DFT results

amorphous ternary oxide containing indium and gallium in a mole ratio of 3 to 1, In atom (bonded to 6 O; 3.55 Å from the defect) at an O vacancy (charge +2; the missing O was bonded to 1 In and 2 Ga; nearest metals Ga at 2.1 Å, In at 2.3 Å, Ga at 2.8 Å, In at 3.4 Å and Ga at 3.4 Å) | LAK on r²SCAN geometries (remark: such values missed their lab check, which had only other elements; a learned potential made the glass; includes a lasting rearrangement of the glass) | quadrupole coupling C_Q of ¹¹⁵In: 193 MHz
amorphous multicomponent oxide with In, Ga and Zn cations in a mole ratio of 4:2:3, In atom (bonded to 5 O; 3.57 Å from the defect) at an O vacancy holding two H (charge +2; as one H on metal and a hydroxyl; the missing O was bonded to 2 In and 2 Ga; nearest metals Ga at 1.8 Å, Ga at 2.2 Å, In at 2.4 Å, In at 2.5 Å and Zn at 3.5 Å) | r2SCAN (remark: such values missed their lab check, which had only other elements; a learned potential made the glass) | quadrupole coupling C_Q of ¹¹⁵In: -159 MHz | field-gradient asymmetry η: 0.45
amorphous ternary oxide containing indium and zinc in a mole ratio of 5 to 1, In atom (bonded to 5 O; 3.26 Å from the defect) at interstitial H (charge +1; as a hydroxyl; nearest metals Zn at 2.6 Å, In at 2.7 Å, Zn at 2.8 Å, In at 2.9 Å and In at 3.2 Å) | LAK on r²SCAN geometries (remark: such values missed their lab check, which had only other elements; a learned potential made the glass) | quadrupole coupling C_Q of ¹¹⁵In: -253 MHz
a-InGaZnO₄, In atom (bonded to 6 O; 3.54 Å from the defect) at interstitial H (charge -1; as a hydroxyl; nearest metals Zn at 2.4 Å, Ga at 2.6 Å, In at 2.6 Å, In at 2.9 Å and Zn at 3.2 Å) | HSE06 on r²SCAN geometries (remark: such values missed their lab check, which had only other elements; a learned potential made the glass; it may ionize in a larger cell; metals trap two of the electrons, and in HSE06 such forms are almost never as stable as charge +1; includes a lasting rearrangement of the glass) | quadrupole coupling C_Q of ¹¹⁵In: -162 MHz
amorphous In-Ga-Zn oxide (In:Ga:Zn = 2:2:1), In atom (bonded to 5 O at 2.03 to 2.21 Å), defect-free, quenched sample 6 | r²SCAN with semicore states (remark: such values missed their lab check, which had only other elements; a learned potential made the glass) | quadrupole coupling C_Q of ¹¹⁵In: 354 MHz
amorphous In-Ga-Zn oxide (In:Ga:Zn = 3:1:1), In atom (bonded to 5 O; to 6 O without the defect; 3.86 Å from the defect) at an O vacancy (charge 0; the missing O was bonded to 3 In and 1 Ga; nearest metals Ga at 1.6 Å, In at 1.8 Å, In at 2.4 Å, In at 2.7 Å and In at 3.4 Å) | LAK on r²SCAN geometries (remark: such values missed their lab check, which had only other elements; a learned potential made the glass) | quadrupole coupling C_Q of ¹¹⁵In: 255 MHz
amorphous multicomponent oxide with In, Ga and Zn cations in a mole ratio of 4:1:1, In atom (bonded to 5 O; 3.71 Å from the defect) at an O vacancy (charge +2; the missing O was bonded to 3 In and 1 Zn; nearest metals In at 2.3 Å, In at 2.4 Å, In at 2.4 Å, Zn at 2.7 Å and Ga at 3.6 Å) | LAK on r²SCAN geometries (remark: such values missed their lab check, which had only other elements; a learned potential made the glass; includes a lasting rearrangement of the glass) | quadrupole coupling C_Q of ¹¹⁵In: 202 MHz
a-In₂O₃, In atom (bonded to 6 O; 3.07 Å from the defect) at interstitial H (charge +1; as a hydroxyl; nearest metals In at 2.6 Å, In at 2.7 Å, In at 2.8 Å, In at 2.9 Å and In at 3.1 Å) | r2SCAN (remark: such values missed their lab check, which had only other elements; a learned potential made the glass) | quadrupole coupling C_Q of ¹¹⁵In: -236 MHz | field-gradient asymmetry η: 0.68